Calculated properties

Within PET-MAD (a learned potential), the Si jump Si²⁺ → O → Si⁴⁺ in Si(110)/SiO2 interface model A (across no. 27, Si-O-Si bond angle of 149°) is found to have a migration barrier of 1.47 eV.